electron-impact dissociative ionization of gaseous AlCl₂(hmds) to neutral AlCl₂ and a rearranged hmds⁺ cation, with 2 electrons leaving, hmds: bis(trimethylsilyl)amido
functional: B2GP-PLYP-D3(BJ)//ωB97X-D3(BJ)
remark: not checked against measurements
0 K thermochemical limit for the reaction: 10.47 eV

α-quartz SiO2 [P3221], Zr on Si's site next to Zr on Si's site, charge +1, spin 1/2, about C1 symmetry, nucleus: Zr with 4 O at 1.91 to 2.10 Å, part of the defect, 2.1 Å from the atom with the most spin
functional: HSE06
remark: the isotropic part is numerically unsure by about 3 MHz; the isotropic part lacks core polarization
a_iso(⁹¹Zr): 16.2 MHz

Cl_ad on NbSi₂(101̄2) (Si termination), 1.0 Cl atoms/nm², most stable site
functional: BEEF-vdW on rescaled rev-vdW-DF2 geometries
remark: the same calculation in rev-vdW-DF2 missed its lab check on pure metals; a host atom moved far off its site
adsorption energy of Cl referenced to gaseous HCl minus ½ H₂, negative if exothermic: -1.21 eV

reaction Ni(dmap)2* → Ni(dmap)* + dmap* on Ni/Si-terminated NiSi(111) precovered with 1.3 dmap per nm², 1.54 nm² cell, dmap: 1-dimethylamino-2-propoxide
functional: harmonic transition-state theory on r2SCAN+rVV10//rev-vdW-DF2
remark: the same calculation in rev-vdW-DF2 missed its lab check on clean surfaces' barriers; an earlier saddle may be higher; may be too fast, as any rise to the separated fragments isn't counted
log10(kf/s⁻¹) at 200 °C: 6.7
log10(kf/s⁻¹) at 300 °C: 7.7
log10(kf/s⁻¹) at 400 °C: 8.4
log10(sr) at 300 °C, with sr the reactive sticking coefficient without blocking by the layer: 0.0

substitutional H on an O site in amorphous indium hafnium oxide (In/Hf = 5/1), mean over sites
functional: r2SCAN
remark: a learned potential made the glass; not checked against measurements; leaves out levels buried in the valence band, so may be too shallow; some of its traps are shallow in r2SCAN, and may ionise in a larger cell
occupied KS defect level relative to the CBM, charge state -1: -0.22 eV

HfO₂ (polar orthorhombic Pca2₁) doped with Mg on 6.25% of the cation sublattice and charge-balanced by vacancies on 3.12% of O sites, clamped to the polar phase's (001) plane at -2% biaxial strain, in its own lowest orientation, one quasi-random Hf30Mg2O62 cell
functional: HSE06 on r2SCAN+rVV10 geometries
remark: not checked against measurements
energy relative to the polar orthorhombic Pca2_1 film: -34.3 meV per formula unit

unsupported 6-cation-layer ZrO₂ (1̄11) slab cleaved from the monoclinic P21/c phase, bare, doped with 1 Ta for Zr and 1 N for O per 44 Å² cell, dopants in the second cation layer
functional: r2SCAN+rVV10
remark: this method missed its lab check
ΔE_seg from the slab center, negative if favorable: -0.205 eV per Ta

reaction Mo(CH2CHCH2)Cp(CO)2* → Mo(CH2CHCH2)Cp(CO)* + CO* on Mo(321)
functional: harmonic transition-state theory on optB88-vdW//rev-vdW-DF2
remark: the same calculation in rev-vdW-DF2 missed its lab check on barriers; an adsorbate's ring lies on the surface, and has nearly left its metal
log10(kf/s⁻¹) at 200 °C: 8.7
log10(kf/s⁻¹) at 300 °C: 9.5
log10(kf/s⁻¹) at 400 °C: 10.2
log₁₀(k_−1/s⁻¹), reverse step, per site with θ = 1 for each reacting adsorbate, T = 300 °C: 1.4

4H-SiC [P6₃mc], As substituting for Si next to Be substituting for Si, 4H polytype, charge 0, spin 1/2, on the hexagonal site of Si and the quasi-cubic site of Si, about C1 symmetry, nucleus: C with 1 Be at 1.82 Å and 3 Si at 1.84 to 1.86 Å, 3.2 Å from the atom with the most spin
functional: r2SCAN on HSE06 geometries
remark: in a test radical the isotropic part was over 25% off the all-electron value
A_iso(¹³C): 15.4 MHz
¹³C anisotropic hyperfine parameter b (A∥ = a + 2b): 6.38 MHz

Si(110), with one H on each top Si atom, etch step (*Si)(*SiH)2Si(NH2) + HF(g) → (*Si)(*SiH)SiF(NH2) + *SiH2 (HF breaking the Si-Si chain bond), 1.25 nm² cell
functional: HSE06-D3(BJ)//r2SCAN+rVV10
remark: r2SCAN+rVV10 missed its lab check on barriers
E_act (adsorbed reactants → TS): 2.20 eV
transition-state energy relative to the separated reactants: 1.69 eV
reverse barrier height: 1.64 eV

intermediate in the aqueous oxidation of the Si-Sb bond of SiF3-SbH2 (a cluster model of antimony-doped silicon) by H2O2, 3 further explicit waters, etchant at 1 mol/L, multistep oxidation; at this point: adduct
functional: B3LYP-D4/C-PCM
silicon–antimony separation along the bond to the leaving group: 2.619 angstrom
d(Si–O) of the new bond: 1.796 angstrom
new bond–leaving group bond angle: 86 deg

MoP [P6̄m2], WC-type structure, in shear on (0001) along [2-1-10], other stresses relaxed
functional: r2SCAN
remark: past the first instability in r2SCAN
Mo-P bond length (most elongated bond of this type) under a shear strain of 24.5%: 2.804 angstrom
Mo-P bond length (most elongated bond of this type) under a shear strain of 28%: 2.863 angstrom
Mo-P bond length (most elongated bond of this type) under a shear strain of 31.5%: 2.924 angstrom